Simulation summary

Q: What does r2SCAN give for a-SiO2/(Be,La)Ox/a-HfO2 (Be:La = 75:25 in the interlayer) (remark: a learned potential made the glass)?
A: The gate threshold voltage shift is -0.192 V, the extra thickness is 1.57 angstrom and the formation energy per cation from the crystalline oxide is 0.172 eV.